phosphorus(III) fluoride (PF3) [#40], at 2 GPa | SCAN+rVV10 (remark: doubtful: the pseudopotential, basis or grid may have caused an error) | mean atomic volume: 13.9 Å3/atom
Cd3La2Ca [#123] | PBEsol | N(E) within ~0.2 eV of E_F: 0.936 states/eV per atom
MoVGe4 [#12] | r²SCAN | lowest zone-center optical phonon frequency (negative if imaginary): 139.1 cm-1
Zr3Y [#187] | HSE06 (remark: without LO-TO splitting) | highest-frequency Γ mode without LO–TO splitting: 154 cm-1
ZnHgMg2S4 [#156], at 4 GPa | r2SCAN+D3(BJ) | lowest zone-center optical phonon frequency (negative if imaginary): 18.83 cm-1 | ⟨ε_∞⟩: 5.034 | n_∞ (orientational average): 2.244
ordered InP0.8As0.2 [#160] | PBEsol (remark: without LO-TO splitting) | highest-frequency Γ mode without LO–TO splitting: 327 cm-1
Zn4Mg3O7 [#160] | optB88-vdW | calculated smallest valence-to-conduction band gap at the same k-point: 1.384 eV
K2PdS2 [Immm] | HSE06 | calculated E_g: 2.26 eV
Ga2HfMg [#123] | vdW-DF-C09 | mean atomic volume: 17.5 Å3/atom
rutile titanium(IV) oxide [#136] | PBEsol (remark: doubtful: two programs disagree under PBEsol) | total (electronic + ionic) dielectric constant: 672.3; vs expt.: static permittivity 104 (rutile)
PbCs2F6 [#164] | PBEsol | bulk modulus: 22 GPa
Hg5Se2Te3 [I-4m2] | r²SCAN | ΔE_f: -0.21 eV per atom
O1-nickel(IV) oxide, +1.5% shear strain between [11-20] and [0001] | r2SCAN+D3(BJ) | strain-induced change in total energy: 0.071 meV atom⁻¹ | τ: 0.153 GPa
germanium disulphide (GeS2) [#92] | LDA | calculated smallest valence-to-conduction band gap at the same k-point: 1.948 eV
Ag2Ga2S3Te [P3m1], on the lattice of In2Ga2S3Te | r2SCAN+D3(BJ) | calculated E_g: 0.00 eV
YSc2InP [P4/mmm] | LDA | calculated E_g: 0.00 eV